Crystal  Case  Method  Remark  max. He depth relative to the highest host atom (positive below, negative above) [Å]  r_min(projectile–W) over the trajectory [Å]  Highest single-atom tungsten recoil energy in the target [eV]
bare W(100)  one impact of a neutral 25 eV He atom, incident along the normal, on a line that passes 0.90 Å from W at the top and 1.31 Å from W 1.5 Å below the top, slab at 0 K  r²SCAN molecular dynamics  one trajectory, not a mean  6.66  1.06  1.75